Calculated properties

- ErScCl6 [R-3], (01-12) surface: r2SCAN+rVV10 adsorption energy of CO by the try's functional -0.74 eV
- (001)-oriented monoclinic HoNa3Cl6 surface [P2_1/c, no. 14]: r2SCAN+rVV10 adsorption energy of CO by the try's functional -0.29 eV
- (01-12)-oriented rhombohedral Er2Cs3Cl9 surface [R-3c, no. 167]: r2SCAN+rVV10 adsorption energy of CO by the try's functional -0.21 eV